Simulation summary

1. delafossite cuprous ferrite: r2SCAN+U average Cu Bader charge 0.61 e, average Fe Bader charge 1.91 e, average O Bader charge -1.26 e
2. Ac2AuIrO8 (P-1): r2SCAN shifted to the HSE06 gap long-wavelength refractive index 3.03, optical permittivity ε_opt 9.15, real part of the complex refractive index at 589 nm 3.00, Δn (long-wavelength limit) 0.568, Δn at 589 nm 1.485, absorption threshold for vertical transitions at α = 1 μm⁻¹ 1.13 eV
3. Ta2BAs (P63/mmc): DFT-r2SCAN formation energy per atom -0.8 eV atom⁻¹
4. ThH2Po (Pmmn): r2SCAN shifted to the HSE06 gap+SOC long-wavelength refractive index 3.81, optical permittivity ε_opt 14.5, real part of the complex refractive index at 589 nm 4.73, Δn (long-wavelength limit) 0.468, Δn at 589 nm 0.632, absorption threshold for vertical transitions at α = 1 μm⁻¹ 0.73 eV